DFT results

compound, symmetry, method, remark, result
CuHgAlTe3, C2221, r²SCAN+rVV10, -, volume 29.4 Å³ per atom
O6 Sc3 Y1, Ia-3, HSEsol, -, net moment 0.00 μB per atom
Mg4Ni3Pt9, Pm-3m, BEEF-vdW, -, energy of formation -0.45 eV per atom
F16 Sr3 Th3, P31m, r²SCAN+rVV10, -, energy of formation -4.28 eV per atom
orthorhombic Zr3N4 (1 0 0), -, DFT (r2SCAN), -, ionization potential 4.71 eV
Ge1 Mn5 Si2 (0 0 1), Cmcm, DFT (r2SCAN), -, surface energy 1.54 J/m²
Cu2 Ni2 Sn1 Zn3 (1 0 0), P-4m2, DFT (r2SCAN), "on the NiCuZn2 side of (100), nearest to Ni", barrier to splitting gaseous H2 in r2SCAN 0.08 eV
As1 B2 P1, P-4m2, hybrid DFT (HSE06), -, calculated least direct gap 2.00 eV